When Al2O3 (aluminum oxide) (space group Cmc2_1, no. 36) is calculated with r²SCAN, the ρ is 2.58 g/cm^3 and the crystal binding energy relative to isolated atoms is 6.35 eV per atom. In the lab, Al2O3 (corundum, R-3c) shows a density of 3.98 g/cm³. In the lab, Al2O3 (phase not stated) shows a cohesive energy of 3077 kJ/mol (298 K, atomisation enthalpy at 25 C, from thermochemical cycle).

We ran r²SCAN on Tl2CuBeF6 (space group P-1) and found that its ρ is 6.31 g/cm^3 and its crystal binding energy relative to isolated atoms is 4.11 eV per atom.

When RbCd3RhO5 (rubidium cadmium rhodium oxide) (space group P2/m, no. 10) is calculated with r²SCAN, the ρ is 7.51 g/cm^3, the ΔE vs. competing phases is 73 meV atom⁻¹ and the crystal binding energy relative to isolated atoms is 3.52 eV per atom.

We ran r²SCAN on IrBC3N3 (space group C2/m, no. 12) (no spin) and found that its ρ is 4.35 g/cm^3 and its crystal binding energy relative to isolated atoms is 6.20 eV per atom.